hexagonal Ti<sub>3</sub>C<sub>2</sub>As in No. 194 / r2SCAN / formation enthalpy: -1.0 eV atom⁻¹
orthorhombic strontium selenate (SrSeO<sub>4</sub>) in No. 63 / r2SCAN / formation enthalpy: -1.8 eV atom⁻¹ [expt.: SrSeO4 (P21/c): formation enthalpy -1143 kJ/mol (298 K)]
tetragonal BaYCuCoO<sub>5</sub> in No. 99 / r2SCAN+U / formation enthalpy: -2.3 eV atom⁻¹
HfZrNi4Al2 in P-6m2 / r2SCAN / formation enthalpy: -0.6 eV atom⁻¹